r2SCAN+rVV10 run on otherwise clean Si(001)-2×1 with a top layer of Ge, reaction CH2* → CH* + H* (decomposition of an adsorbed fragment; the group's H moves to a surface Ge atom that is two bonds from its site) bridging the two atoms of one dimer (Ge and Ge), 2.36 nm² supercell finished: saddle-point distance R(H···Ge) of the bond formed in the reaction = 1.64 Å, TS bond length of the scissile C-H bond = 2.10 Å, lower limit for the imaginary reaction-coordinate frequency of the activated complex = 760 cm-1